Simulation summary

* low-density a-InGaZnO4 (ρ = 5.24 g/cm³), In atom (bonded to 6 O at 2.07 to 2.64 Å), defect-free, quenched sample 3: r²SCAN with semicore states (remark: such values missed their lab check, which had only other elements; a learned potential made the glass) nuclear quadrupole interaction constant C_Q(¹¹⁵In) 247 MHz
* α-Al2O3, F on the O site paired with H in an interstitial position, charge 0, atom: F with 3 Al at 1.76 to 2.16 Å and 1 O at 2.25 Å, part of the defect: r²SCAN ΔSCF (remark: such values missed their lab check, which had only other elements) F 1s BE shift referenced to the fluorine-on-oxygen defect with charge +1 -2.60 eV, initial-state F 1s binding-energy shift with respect to the F_O defect with charge +1 -2.58 eV, final-state contribution to the F 1s core-level shift relative to F on the O site in charge state +1 -0.02 eV
* Tc + Sn system (two neutral atoms in free space), lowest electronic state found, relative to the separate atoms: scalar-relativistic CCSD(T) (remark: not checked against measurements; less sure, as one determinant describes the pair poorly) interatomic potential energy U(r) at r = 1.4 Å 46.04 eV, interatomic potential energy U(r) at r = 2 Å 1.141 eV
* β-Si3N4 in P63/m, C on Si's site next to Ge on Si's site, charge 0, Cs symmetry, local vibrational mode: the highest of 4, mostly of atoms other than the defect's C, in a phonon gap: DFT-r2SCAN (remark: its lab check passed, but had no case like this) harmonic isotope shift ν(¹³C) − ν(¹²C) for substitution of the defect C atom -0.7 cm^-1, Δω_harm (¹⁴N → ¹⁵N at an N site 1.56 Å from the defect C) -8.2 cm^-1